Calculated properties

Formula; Space group; System; Functional; Remark; Result
Au4SnGeSb2; Imma; -; optB88-vdW; doubtful: it includes the strain energy of another functional's geometry; formation energy 0.08 eV/atom
CdHgSTe; I212121; neutral Hg vacancy, 32-atom cell; r²SCAN; -; "mean outward shift of the defect site's first shell of neighbours -0.211 Å; largest shift of a host atom 0.347 Å"
Hf3Si; I4/mmm; (100)-oriented surface, 8.2-Å-thick slab; DFT-LDA; doubtful: it includes the strain energy of another functional's geometry; surface energy 2.12 J/m2
MgGeAs2 (magnesium germanium diarsenide); I-42d; -; optB86b-vdW; -; "calculated widest gap near the Fermi level 0.712 eV; calculated gap between filled and empty levels 0.712 eV"
ZrAuZn2; Fm-3m; (110)-oriented surface, 6.7-Å-thick slab; HSE; -; calculated band gap 0.00 eV
KFeMo2O8; P-3m1; (10-10)-oriented surface, 14.8-Å-thick slab; LDA+U; -; largest spin moment on one atom 4.176 μB
IrCoPbO6; P-31m; -; r²SCAN; -; volume 11.5 Å³/atom
HfZrTi2N4; P4mm; (110)-oriented surface, 11.0-Å-thick slab; HSE; -; density of states within about 0.2 eV of the Fermi level 0.283 states/eV per atom
CaTaN2; R-3m; (11-20)-oriented surface, 9.4-Å-thick slab; HSE; -; calculated band gap 0.00 eV
Na2BaMgP2O8; P-3; N dopant on an O site (N_O) (5-fold site), 1-in-24 replacement; HSE; -; "calculated widest gap near the Fermi level 3.740 eV; calculated gap between filled and empty levels 1.913 eV; net spin moment of the cell 1 μB; largest spin moment on one atom 0.552 μB"
YTaO4; I41/amd; -; r²SCAN; -; electron effective mass 0.63 m_e
SrMgNiGa; R3m; (11-20) surface, 4.2 Å film; HSE; -; work function 3.19 eV